{"formula": "LuZr3In2", "sg": "P-3m1", "xc": "DFT-LDA", "calculated band gap [eV]": 0.00}
{"formula": "SnSi2", "sg": "C2/m", "xc": "GGA-PBEsol", "calculated band gap [eV]": 0.18}
{"formula": "PdCuSbO", "sg": "P4/nmm", "xc": "HSE", "calculated band gap [eV]": 0.00}
{"formula": "PbHgS2", "sg": "P3m1", "xc": "HSE", "calculated band gap [eV]": 1.27}
{"formula": "Pb6CdSe7", "sg": "I4/mmm", "case": "+1% biaxial strain parallel to (110)", "xc": "DFT-LDA", "calculated band gap [eV]": 0.49}
{"formula": "VInF3", "sg": "Pm-3m", "case": "-3% equibiaxial strain in (111), other strain components zero", "xc": "GW (G0W0 from HSE06)", "calculated band gap [eV]": 2.86}
{"formula": "LaRh2B2O", "sg": "I4/mmm", "case": "+3% shear strain between [110] and [001]", "xc": "HSE", "calculated band gap [eV]": 0.00}
{"formula": "Sr2SbBr", "sg": "P4/mmm", "xc": "HSE", "calculated band gap [eV]": 0.65}